Computed values

Calculations on UMnNiO6 (P312) with r2SCAN+U yield a heat of formation of -2.3 eV/atom.

With r²SCAN, we obtain for HgSrSbF (P4/nmm) a mean atomic volume of 24 A^3/atom.